Computed values

DFT (r2SCAN) predicts that orthorhombic W2FeNiSi2 (space group Cmcm, #63) (no spin) has an energy of formation of -0.3 eV per atom.
r2SCAN+U predicts that orthorhombic CaLu4CoO8 (space group Pmc2_1, #26) (remark: the magnetic order is undecided) has a net moment of 0.2 μB per atom.
r2SCAN+rVV10 predicts that tetragonal Cu2S (space group P4_2/mnm, #136) has a density of 6.02 g/cm³, a cohesive energy of 3.97 eV/atom and a states at Fermi level of 0.057 per eV per atom. Experimentally, Cu2S (phase not stated) has a cohesive energy of 3.55 eV per atom (heats of formation). Experimentally, Cu2S (rhombic, P21/c) has a density of 5.6 g/cm³ (288 to 298 K).
DFT (r2SCAN) predicts that tetragonal Ra2YPaO6 (space group I4/m, #87) has a net moment of 0.0 μB per atom.